Calculated properties

* reduced-density amorphous InGaZnO4 (ρ = 5.24 g cm⁻³), H atom (neighbours Zn at 1.71 Å (which has 3 O), Zn at 1.73 Å (4 O); nearest O at 2.89 and 2.97 Å) at an O vacancy holding one H (charge 0; as H on metal; the missing O was bonded to 2 In and 2 Zn; nearest metals Zn at 1.8 Å, Zn at 2.0 Å, Ga at 3.3 Å, In at 3.3 Å and In at 3.4 Å): LAK on r²SCAN geometries (remark: a learned potential made the glass; it may ionize in a larger cell; this form is never the stable one in HSE06) net s spin on the atom (in its PAW sphere) 0.004 electrons